| crystal | space group | method | formation energy per atom [eV atom⁻¹] |
|---|---|---|---|
| C16H16ClN3O4 | P-1 | r2SCAN+rVV10 | -0.20 |